1. Ge3Si3N8 in R-3m: DFT-PBEsol mean electron effective mass 0.37 electron masses
2. KScHf₂O₆ in Pmm2, in the KScTi₂O₆ lattice: LAK mean electron effective mass 0.91 electron masses
3. alpha-LiAlO₂: DFT-PBE mean electron effective mass 0.52 electron masses
4. B₃NP₂ in Imm2: DFT (LDA) (remark: doubtful) mean electron effective mass 0.39 electron masses
5. TiO2-II in Pbcn: DFT-PBEsol (remark: doubtful) mean electron effective mass 1.95 electron masses [expt.: TiO2 (anatase, I41/amd): electron mass = 1 m_e (approximate)]
6. Ba3ZrSn2O9 in Pmm2, on the lattice of Ba3ZrTi2O9: DFT-PBEsol mean electron effective mass 0.29 electron masses
7. CdZn₃O₄ in Cm: DFT-PBE mean electron effective mass 0.09 electron masses
8. CTiO₄ in F-43m: DFT-PBE mean electron effective mass 2.58 electron masses
9. Sc₂Ge₂Te₅ in P-3m1: rev-vdW-DF2 mean electron effective mass 0.49 electron masses
10. ScInAl2N4 in P3m1, -1.5% biaxial strain in the (11-20) plane: DFT-PBE mean electron effective mass 0.28 electron masses
11. GeCO₄ in F-43m: DFT-PBE mean electron effective mass 0.53 electron masses
12. HfTiO₄ in Pmmm, [100]–[001] shear strain: +6.75%: DFT-PBEsol (remark: doubtful) mean electron effective mass 0.95 electron masses